We ran rVV10 on Sn3S4Se2 (space group C2/m) (uniaxial strain ε = -4.5% along [010]) and found that its elastic strain energy is 16.47 meV per atom and its longitudinal stress in uniaxial tension (+) or compression (−) is -4.908 GPa.